Computed values

| Crystal | Space group | Theory | C33 [GPa] | C44 [GPa] | Poisson's ratio (Hill) | Polycrystalline longitudinal sound velocity [km/s] | S-wave velocity of the polycrystalline material [km/s] | Debye temperature from elastic constants [K] |
|---|---|---|---|---|---|---|---|---|
| GaAl3As2Bi2 | P3m1 | GGA-PBEsol | 113.3 | 21.93 | 0.288 | 3.997 | 2.182 | 241.1 |